{"formula": "La₂SeF₂Cl₂", "sg": "R3̄m", "xc": "MS-PBEl", "me* [m₀]": 1.04}